Calculated properties

crystal, symmetry, case, theory, remark, result
Al3B5As8, Pm, -, LDA, -, mean density of states in a window of roughly ±0.4 eV centred on EF 0.237 states/eV per atom
tungsten molybdenum nitride (WMoN2), P3m1, +2% equibiaxial strain in (0001), PBEsol, -, mean density of states in a window of roughly ±0.4 eV centred on EF 0.391 states/eV per atom; energy relative to the unstrained structure 17.73 meV per atom; ⟨σ∥⟩ (tension positive) 13.74 GPa
HfMn3Fe3SiGe5, P2, -0.8% equibiaxial strain in (100), r2SCAN, -, mean density of states in a window of roughly ±0.4 eV centred on EF 0.494 states/eV per atom; spin polarization near the Fermi level 0.94 %; largest atomic spin magnetic moment 2.596 Bohr magnetons
tantalum tungsten molybdenum carbide (TaW2Mo3C6), P3m1, -0.75% equibiaxial strain in (0001), PBE, -, mean density of states in a window of roughly ±0.4 eV centred on EF 0.283 states/eV per atom; energy relative to the unstrained structure 2.984 meV per atom; ⟨σ∥⟩ (tension positive) -5.991 GPa
intermetallic TiWNb2Co8, P3m1, -, PBEsol, -, mean density of states in a window of roughly ±0.4 eV centred on EF 1.479 states/eV per atom; spin polarization near the Fermi level -3.22 %; largest atomic spin magnetic moment 0.363 Bohr magnetons
MoAsI, Pnma, under 4 GPa, r2SCAN+rVV10, -, mean density of states in a window of roughly ±0.4 eV centred on EF 0.491 states/eV per atom
tantalum hafnium tungsten oxide (TaHf2WO8), Cmm2, -, PBE, -, mean density of states in a window of roughly ±0.4 eV centred on EF 0.529 states/eV per atom
AuFeOTe, Cmme, -, PBE, -, mean density of states in a window of roughly ±0.4 eV centred on EF 0.725 states/eV per atom; largest atomic spin magnetic moment 3.168 Bohr magnetons
Tl8TeS3Se4, P3m1, same cell size and shape as In8TeS3Se4, PBE+D3(BJ), -, mean density of states in a window of roughly ±0.4 eV centred on EF 0.116 states/eV per atom
CaLa2NbO6, P21/c, -, PBEsol, doubtful, mean density of states in a window of roughly ±0.4 eV centred on EF 0.394 states/eV per atom
copper nickel selenide (CuNiSe2), P3m1, -2% equibiaxial strain in (0001), r2SCAN, -, mean density of states in a window of roughly ±0.4 eV centred on EF 0.509 states/eV per atom; energy relative to the unstrained structure 8.011 meV per atom; ⟨σ∥⟩ (tension positive) -3.353 GPa
δ-MoN, P63mc, -, r2SCAN, -, mean density of states in a window of roughly ±0.4 eV centred on EF 0.360 states/eV per atom
Ba2LaCu3O7, Pmmm, +1.5% biaxial strain in the (001) plane, r2SCAN, doubtful, mean density of states in a window of roughly ±0.4 eV centred on EF 0.318 states/eV per atom; energy relative to the unstrained structure 4.706 meV per atom
molybdenum vanadium selenide (MoVSe4), Pc, -, LDA, -, mean density of states in a window of roughly ±0.4 eV centred on EF 0.769 states/eV per atom; spin polarization near the Fermi level 23.28 %; largest atomic spin magnetic moment 1.331 Bohr magnetons
lithium vanadium oxide (LiV2O4), Fd-3m, -, SCAN, -, mean density of states in a window of roughly ±0.4 eV centred on EF 0.290 states/eV per atom; spin polarization near the Fermi level 91.85 %; largest atomic spin magnetic moment 1.408 Bohr magnetons
indium mercury oxide (InHgO), Cmme, -, PBE+D3, -, mean density of states in a window of roughly ±0.4 eV centred on EF 0.354 states/eV per atom; largest normal-mode wavenumber at the simulation cell's Brillouin-zone center 444.3 cm^-1
As4SeS, P3m1, -, r2SCAN+rVV10, -, mean density of states in a window of roughly ±0.4 eV centred on EF 0.371 states/eV per atom
intermetallic AlIn, Fd-3m, -, PBE+D3(BJ), -, mean density of states in a window of roughly ±0.4 eV centred on EF 0.454 states/eV per atom
Ta5MoC3N3, P3m1, "+2% strain along the [11-20] axis, no transverse cell relaxation", LDA, -, mean density of states in a window of roughly ±0.4 eV centred on EF 0.363 states/eV per atom; energy relative to the unstrained structure 8.494 meV per atom; applied uniaxial stress (σ > 0 for tension) 12.43 GPa
niobium titanium selenide (Nb3TiSe8), C2/m, -, LDA, -, mean density of states in a window of roughly ±0.4 eV centred on EF 0.644 states/eV per atom
tungsten molybdenum boride (W3MoB8), P3m1, -, PBEsol, -, mean density of states in a window of roughly ±0.4 eV centred on EF 0.282 states/eV per atom
ruthenium cobalt silicide (RuCo3Si8), Cmmm, under 2.5 GPa, r2SCAN, -, mean density of states in a window of roughly ±0.4 eV centred on EF 0.378 states/eV per atom
intermetallic PdAu, Imma, -, PBE, doubtful, mean density of states in a window of roughly ±0.4 eV centred on EF 0.677 states/eV per atom
tungsten titanium vanadium sulfide (WTi2VS8), Cmm2, +3.6% equibiaxial strain in (001), TPSS, -, mean density of states in a window of roughly ±0.4 eV centred on EF 0.611 states/eV per atom